Simulation summary

anisotropic Eliashberg theory in PBEsol run on Ra4AuHg2Tl in R-3m finished: superconducting transition temperature from anisotropic Eliashberg theory = 0.4 K
anisotropic Eliashberg theory in PBEsol run on Ba2Ga3Al in Cm finished: superconducting transition temperature from anisotropic Eliashberg theory = 0.0 K
anisotropic Eliashberg theory in PBEsol run on Heusler Cu2HfAl in Fm-3m finished: superconducting transition temperature from anisotropic Eliashberg theory = 0.0 K
anisotropic Eliashberg theory in PBEsol run on tetragonal Y4SiAs2Br in I4/mmm finished: superconducting transition temperature from anisotropic Eliashberg theory = 0.0 K
anisotropic Eliashberg theory in PBEsol run on tetragonal HfTiSi in I4/mmm finished: superconducting transition temperature from anisotropic Eliashberg theory = 1.7 K
anisotropic Eliashberg theory in PBEsol run on tetragonal KRh2As2 in I4/mmm finished: superconducting transition temperature from anisotropic Eliashberg theory = 0.0 K
anisotropic Eliashberg theory in PBEsol run on tetragonal La6InGa in P4/mmm finished: superconducting transition temperature from anisotropic Eliashberg theory = 11.3 K
anisotropic Eliashberg theory in PBEsol run on Nb2TcB2 in P4/mbm finished: superconducting transition temperature from anisotropic Eliashberg theory = 2.3 K
anisotropic Eliashberg theory in PBEsol run on orthorhombic MgGa in Cmcm finished: superconducting transition temperature from anisotropic Eliashberg theory = 0.4 K
anisotropic Eliashberg theory in PBEsol run on trigonal NaCaAu2P2 in P-3m1 finished: superconducting transition temperature from anisotropic Eliashberg theory = 0.0 K
anisotropic Eliashberg theory in PBEsol run on Pb2InTe3 in P-3m1 finished: superconducting transition temperature from anisotropic Eliashberg theory = 4.5 K
anisotropic Eliashberg theory in PBEsol run on trigonal PdTeSe in P-3m1 finished: superconducting transition temperature from anisotropic Eliashberg theory = 1.0 K
anisotropic Eliashberg theory in PBEsol run on Ba4Hg2P in P4/mmm finished: superconducting transition temperature from anisotropic Eliashberg theory = 1.2 K
anisotropic Eliashberg theory in PBEsol run on NaYPt2As2 in P63/mmc finished: superconducting transition temperature from anisotropic Eliashberg theory = 6.4 K
anisotropic Eliashberg theory in PBEsol run on hexagonal Zr3Ru3As2P in P-62m finished: superconducting transition temperature from anisotropic Eliashberg theory = 10.4 K
anisotropic Eliashberg theory in PBEsol run on cubic Li3MgPb4 in Im-3m finished: superconducting transition temperature from anisotropic Eliashberg theory = 2.7 K